Computed values

La on Ba's site in Ba4TiSb4 (P42/nmc) was studied in r2SCAN+rVV10 with HSE06 band edges, where its donor level (+1/0) above Ev equals 0.76 eV and its donor level (+1/0) below Ec equals 0.33 eV. O_Sb in tetragonal GaAlSb₂ (I4̄2d, No. 122) was studied in HSE06 (remark: further charges may be stable), where its transition level (+1/-1) above Ev equals 0.73 eV, its transition level (+1/-1) below Ec equals 0.69 eV, its double acceptor level (-1/-2) above Ev equals 1.21 eV and its double acceptor level (-1/-2) below Ec equals 0.20 eV.